Calculated properties

Compound  Space group  System  Theory  Displacement of Si from the lattice site [Å]
zinc-blende indium phosphide  No. 216  Si at the In position, in the q = +1 charge state  DFT-r2SCAN  0.00